According to HSE06 (relaxed in HSE06), amorphous InGaZnO4 (quenching rate = 270 K/ps) with one O atom replaced by N (O site, original bond lengths 1.84 Å (Ga), 2.05 Å (Zn), 2.14 Å (In), 2.18 Å (Zn)) (remark: a learned potential made the glass; not checked against measurements, and a related check on crystals missed; the RPA puts such levels lower in energy; one site in one model) has an Ec − ε(+/−) of 1.27 eV.
At the PBEsol ΔSCF on r2SCAN+rVV10 geometries level, a surface Mo atom (bonded to H and 10 Mo; level with the adsorbate-free surface's top heavy atom; one of 3 alike) beside adsorbed atomic H on adsorbate-free Mo(110) (adsorbate coverage of 0.89 per nm²) shows a binding energy of the Mo 3d5/2 photoemission line (zero at the Fermi level, calibrated using one measured line) of 227.72 eV and a Mo 3d5/2 core-level shift with respect to the substrate line of -0.17 eV.
At the r2SCAN+SOC + Boltzmann transport with a constant relaxation time level, LuCuSn (P63mc, #186) (r2SCAN-optimized geometry) (remark: the same calculation in r2SCAN missed its lab check on Hall coefficients for a constant mean free path; the mean Hall coefficient's sign depends on the scattering that is assumed; so anisotropic that a polycrystal's value can lie far from the mean) shows a low-field ordinary Hall constant at 295 K for a field applied along the a direction (positive if hole-like) of 16.2 ×10⁻¹⁰ m³/C, an ordinary Hall coefficient R0 in the low-field limit (T = 295 K, H ∥ c, negative for electrons) of 27.1 ×10⁻¹⁰ m³/C and a direction-averaged ordinary low-field Hall coefficient RH at 295 K (negative for electrons) of 19.8 ×10⁻¹⁰ m³/C.
According to LDA, Ba,Ta-codoped polar orthorhombic Hf0.5Zr0.5O2 (Pca2₁) with 6.25% Ba and 12.5% Ta on the cation sites (cell and ions relaxed to zero stress, single Hf13Zr13Ta4Ba2O64 SQS cell) (remark: not checked against measurements) has a calculated energy band gap (counting any defect levels) of 2.99 eV.
At the r2SCAN level, an In atom (bonded to 5 O; 3.92 Å from the defect) at an O vacancy (charge 0; the missing O was bonded to 3 In; nearest metals In at 1.8 Å, In at 1.8 Å, In at 2.1 Å, Ga at 3.6 Å and Zn at 3.7 Å) in amorphous In-Ga-Zn oxide (In:Ga:Zn = 3:1:2) (remark: not checked against measurements; a learned potential made the glass; with the core hole its sign may differ) shows an In 1s BE shift (initial state only) vs. mean In BE of the defect-free film of 0.27 eV and a ΔEB(In 1s, initial state) with respect to the same site in the defect-free cell of 0.07 eV.
According to ωB97M-V/C-PCM//B3LYP-D4, the aqueous cleavage of the Si-O bond of Si(OH)2F-OSiH3 (a cluster model of SiO2) by water (helped by H2SO4) (3 further explicit waters, etchant at 1 mol/L, its parts already together, associative path) (remark: this method missed its lab check) has a largest free energy barrier at 25 °C measured from the reactants or any preceding minimum of 71.2 kJ mol⁻¹ and a log10(k_Eyring/s⁻¹) per bond at 25 °C with 1 mol/L pre-associated etchant of 0.3.
According to PBE0-D3(BJ), the gas-phase reaction Ga(NEtMe)3 → GaH(NEtMe)2 + MeN=CHMe has a modulus of the imaginary harmonic frequency of the transition structure of 665 cm-1, a breaking C-H bond length in the transition state of 1.665 angstrom, a breaking Ga-N bond length in the transition state of 2.045 angstrom and a dTS(Ga-H), forming bond of 1.712 angstrom.
At the r2SCAN level, diffusion of the Mg_Ga-Vac_Ga complex in beta-Ga2O3 (C2/m, #12) (path: the lowest for long-range travel along one line, charge -4) (remark: the pair may not be bound; not checked against measurements) shows a diffusion energy barrier of 2.00 eV.